MnPd3 in #166 was studied in DFT-HSE06, where its average DOS within approximately ±0.4 eV of the Fermi level equals 0.523 states/eV per atom, its spin polarisation in the vicinity of the Fermi level equals -46.75 % and its highest spin magnetic moment among all atomic sites equals 4.470 μ_B. Experiment gives MnPd3 (tetragonal, I4/mmm) an ordered moment of 4.1 μB (for Mn, 77 K).

Within r2SCAN-L, Ti2Ni3 in #12 is found to have an average DOS within approximately ±0.4 eV of the Fermi level of 0.877 states/eV per atom.

LaAuAl in #44 was studied in LAK, where its average DOS within approximately ±0.4 eV of the Fermi level equals 0.532 states/eV per atom.

Within PBEsol+SOC, Y2Mn2FeCoGe4 in #21 is found to have an average DOS within approximately ±0.4 eV of the Fermi level of 0.723 states/eV per atom and a largest absolute orbital contribution to an atom's magnetic moment of 0.030 μ_B.

Ti3C2N in #71 was studied in DFT-HSE06, where its average DOS within approximately ±0.4 eV of the Fermi level equals 0.198 states/eV per atom.

Within DFT-PBEsol, Ag8In3Sn in #44 is found to have an average DOS within approximately ±0.4 eV of the Fermi level of 0.277 states/eV per atom, a shear modulus (VRH average) of 29.13 GPa, a Young's modulus (Voigt–Reuss–Hill average) of 79.10 GPa, a max. Γ phonon freq. (computed cell) of 159.9 1/cm, a mixing energy relative to Ag2In and Ag2Sn in the Cmcm structure of -3.003 meV atom⁻¹ and a Poisson's ratio νH in the Hill approximation of 0.358.

Within DFT-r2SCAN, Mg6Hf2ZrIn3 in #12 is found to have an average DOS within approximately ±0.4 eV of the Fermi level of 0.414 states/eV per atom, a max. Γ phonon freq. (computed cell) of 293.0 1/cm and a mixing energy relative to Mg2HfIn and Mg2ZrIn in the P4/mmm structure of -0.144 meV atom⁻¹.

In4NAs3 in Pmm2 was studied in DFT-HSE06, where its average DOS within approximately ±0.4 eV of the Fermi level equals 0.027 states/eV per atom.

Within DFT-PBEsol, Dy4Ni4BiSb3 in #215 (remark: doubtful) is found to have an average DOS within approximately ±0.4 eV of the Fermi level of 2.029 states/eV per atom.

Mg3ZrTi2Pd6 in #71 was studied in rev-vdW-DF2, where its average DOS within approximately ±0.4 eV of the Fermi level equals 0.801 states/eV per atom.

InAlB2Sb3P in Pmm2 was studied in DFT-r2SCAN, where its average DOS within approximately ±0.4 eV of the Fermi level equals 0.195 states/eV per atom, its max. Γ phonon freq. (computed cell) equals 566.9 1/cm and its mixing energy relative to InAlB2P4 and InAlB2Sb4 in the Pmm2 structure equals 34.52 meV atom⁻¹.

Within PBEsol+SOC, CeFe2P2 in I4/mmm is found to have an average DOS within approximately ±0.4 eV of the Fermi level of 1.381 states/eV per atom.

Within DFT-HSE06, Ag2InSn3 in Fmm2 is found to have an average DOS within approximately ±0.4 eV of the Fermi level of 0.344 states/eV per atom.

FeIr5 in #65 (uniaxially strained by -1.2% along [100]) was studied in DFT (LDA), where its average DOS within approximately ±0.4 eV of the Fermi level equals 1.149 states/eV per atom and its highest spin magnetic moment among all atomic sites equals 1.296 μ_B.

Within GAM, HfZr5Al3N3 in #8 is found to have an average DOS within approximately ±0.4 eV of the Fermi level of 0.386 states/eV per atom.

ordered ZrHf0.5Ti1.5O in #44 was studied in DFT-r2SCAN, where its average DOS within approximately ±0.4 eV of the Fermi level equals 0.531 states/eV per atom, its max. Γ phonon freq. (computed cell) equals 541.5 1/cm and its mixing energy relative to ZrTi2O and ZrHf2O in the Cmmm structure equals 11.14 meV atom⁻¹.